Simulation summary

Task: estimate the GAM result for CaScLiS3 in C2/m, monoclinic.
Answer: hole mass (harmonic mean over directions) 0.687 m_e

Q: What does r2SCAN+D3(BJ)-ATM give for InGa2Al3As6 in P3m1 (remark: doubtful)?
A: The mean electronic relative permittivity is 9.634 and the long-wavelength refractive index (mean over directions) is 3.104.

Task: estimate the LAK result for InSbGeSe4 in R3m, rhombohedral.
Answer: mean electron mass 0.27 m_e

Q: What does r2SCAN give for ZnLaSn in I4/mmm (on the lattice of MgLaSn)?
A: The Drude plasma energy (mean over directions) is 2.914 eV, the Drude plasma energy (in the basal plane) is 3.206 eV, the Drude plasma energy (along c) is 2.217 eV, the resistivity times mean free path, ρλ (mean over directions) is 27.77 10⁻¹⁶ Ω m², the resistivity times mean free path, ρλ (in the basal plane) is 24.84 10⁻¹⁶ Ω m² and the resistivity times mean free path, ρλ (along c) is 36.32 10⁻¹⁶ Ω m².

Q: What does PET-MAD-S 1.6 (machine-learned potential) give for NbMo2C in Cmcm, orthorhombic (constrained to the NbV2C lattice) (remark: without LO-TO splitting)?
A: The top optical phonon is 621 cm-1.

Q: What does HSE06 give for Cs2SrCl4 in I4/mmm, tetragonal (constrained to the Cs2CaCl4 lattice)?
A: The computed band gap is 6.41 eV.

Q: What does HSE06 give for Li3AgSi2O6 in P21, monoclinic?
A: The volume is 11.0 Å³/atom.

Task: estimate the optB86b-vdW result for ordered CaMnRhAs0.5P1.5 in C2, monoclinic (remark: doubtful: it includes the strain energy of another functional's geometry).
Answer: energy of formation -0.84 eV/atom